DFT results

ScZrRh2 in Fm-3m, In substituting for Zr, 1 in 8
functional: r2SCAN
substitutional energy: 0.10 eV

LaPdCuZn in #160, In_Zn defect, 1 of 8 replaced
functional: PET-OMAD-S (machine-learned potential)
substitutional energy: -0.14 eV